Calculated properties

intermetallic Sr2Zn2InGa5 [C2, monoclinic] | PBEsol | density of states within about 0.4 eV of the Fermi level: 0.324 states/eV per atom | highest zone-centre vibration of the computed cell: 226.3 cm⁻¹ | energy of mixing from SrZnIn3 and SrZnGa3 in the I4mm structure: 8.346 meV/atom